Task: estimate the HSE result for the (010) surface plane of Pb2CdS2Se (P1) (4.2 Å thin film).
Answer: ionization energy 5.53 eV

Q: What does GGA-PBEsol give for vanadium(II) oxide (P4/nmm)?
A: The DOS within ~0.4 eV of EF is 0.806 states/eV per atom.

Task: estimate the HISS result for Pb7S5Se2 (P-1) (remark: doubtful).
Answer: electron effective mass 0.17 m_e

Task: estimate the HSE result for the Ni_Fe defect (next to 8 Fe) in Fe5Al (C2/m) (site fraction 1/20).
Answer: DOS within ~0.4 eV of EF 0.322 states/eV per atom, spin polarization near the Fermi level -25.48 %, net magnetic moment of the simulation cell (spin only) 54.08 μB and highest spin magnetic moment among all atomic sites 3.107 μB

Q: What does GGA-PBEsol give for Ru4SbAs3S4 (P1)?
A: The calculated electronic band gap is 0.86 eV.

Task: estimate the r²SCAN result for a neutral Cd-on-Sn antisite in PbCdSn2Se4 (Pmmm) (32-atom cell).
Answer: mean radial shift ⟨Δr⟩ of the defect's first neighbours (negative if inward) -0.086 Å and max. displacement of host atoms 0.132 Å

Task: estimate the r²SCAN result for the neutral V_Ga defect (site 4 of 5) in ordered BaIn0.5Ga3.5 (P-4m2) (calculated in a cell of 30 atoms).
Answer: mean radial shift ⟨Δr⟩ of the defect's first neighbours (negative if inward) -0.064 Å and max. displacement of host atoms 0.080 Å

Q: What does r2SCAN+D4 give for the (110) surface plane of Al2SiS (I-42d) (15.7 Å thin film)?
A: The calculated direct band gap is 0.929 eV.

Q: What does HSE give for Cs2AgAuCl2F4 (Fmmm)?
A: The ΔEf is -1.59 eV per atom.

Q: What does MACE-MPA-0 (machine-learned potential) give for the Hf_Zr defect in zirconium monosulfide (I4_1md) (site fraction 1/18)?
A: The energy of substitution is 0.27 eV.

Task: estimate the HSE12s result for the In_V defect in A15 V3Sn (site fraction 1/24).
Answer: DOS within ~0.4 eV of EF 0.583 states/eV per atom

Task: estimate the GGA-PBEsol result for the (110) surface plane of NbNiCuAl (F-43m) (8.5 Å thin film).
Answer: WF 4.70 eV

Q: What does r²SCAN give for Bi substituting for Te (site 2 of 3) in Cd3SeTe2 (P-4m2) (1 in 8)?
A: The unit cell dimension a is 4.500 Å, the unit-cell parameter c is 19.65 Å, the mean dopant–neighbour distance over the 4 closest atoms is 2.861 Å and the relative change in mean atomic volume is 0.474 %.

Q: What does GGA-PBEsol give for the Zr_Hf defect in Hf2Ta3Nb3C8 (C2/m) (site fraction 1/4)?
A: The DOS within ~0.4 eV of EF is 0.312 states/eV per atom.

Task: estimate the r²SCAN result for the neutral V_Mo defect (8-fold site) in Ti2Mo4Si5 (C2/c) (calculated in a cell of 44 atoms).
Answer: DOS within ~0.4 eV of EF 0.548 states/eV per atom

Task: estimate the GGA-PBEsol result for the (100) surface plane of LaGaAl3 (I4mm) (6.4 Å thin film).
Answer: WF 4.00 eV

Q: What does HSE give for the (101) surface plane of Fe4Pt5Ni (P4/mmm) (10.6 Å thin film) (remark: doubtful: the cells may be in different spin or electronic states, so their differences needn't come from the stated change)?
A: The highest spin magnetic moment among all atomic sites is 3.638 μB.

Task: estimate the GGA-PBEsol result for a (10-10)-oriented film of MgCd2S3 (~10 Å thick ({211} of the parent cubic lattice), outermost Cd replaced by Zn).
Answer: average distance from each atom to its closest neighbor 2.412 Å, vertical distance between the top and bottom atoms 8.506 Å and nearest-neighbour distance from a substitution site to the rest of the slab 2.228 Å

Q: What does PET-MAD-S 1.6 (machine-learned potential) give for the neutral V_Rh defect (next to 4 Ga and 4 Sc) in ScRh4Ga3 (Pmmm) (supercell size: 32 atoms, reference: pure elements)?
A: The defect formation enthalpy ΔHf is 1.52 eV.

Task: estimate the OFR2 result for Fe substituting for Cr in KCr4O8 (I4/m) (25% Fe).
Answer: DOS within ~0.4 eV of EF 0.329 states/eV per atom, spin polarization near the Fermi level 50.69 %, net magnetic moment of the simulation cell (spin only) 8.997 μB and highest spin magnetic moment among all atomic sites 2.377 μB

Task: estimate the r2SCAN+D3(BJ) result for the As_Si defect in Sc2SiTe (R-3m) (site fraction 1/7).
Answer: energy of substitution -2.13 eV

Q: What does LDA give for the (11-20) surface plane of SrPdNiZn (R3m) (6.4 Å thin film) (remark: doubtful: it includes the strain energy of another functional's geometry)?
A: The surface energy γ is 1.48 J/m2.

Q: What does HSE give for NiBi2F8 (C2/m) (remark: not the ground state; doubtful)?
A: The directionally averaged hole effective mass (harmonic mean) is 5.129 m_e.

Task: estimate the SG4 result for In2AlF6 (C2/m) (remark: doubtful: it includes the strain energy of another functional's geometry).
Answer: ΔEf -2.57 eV per atom